Computed values

r2SCAN+D3(BJ) run on Y3Sc2InN6 [P2/m] (remark: doubtful: it includes the strain energy of another functional's geometry) finished: mixing enthalpy with respect to P2/m Sc5InN6 and P2/m Y5InN6 = 62.77 meV/atom